First-principles data

Si0.5Ge0.5(100)-(2×1), with one H on each dimer atom, reaction Ge-H* + SiCl4 → Ge-SiCl3* + HCl, 1.22 nm² cell by r²SCAN+rVV10 (remark: one random arrangement of the alloy; other bonds change too) -> bond distance of the new Si-Ge bond in the final state 2.36 angstrom
H/Ge(100)-(2×1) at one H per dimer atom, reaction Ge-H* + Si2H6 → Ge-SiH2(SiH3)* + H2, surface cell area 1.28 nm² by r²SCAN+rVV10 (remark: other bonds change too) -> bond distance of the new Si-Ge bond in the final state 2.38 angstrom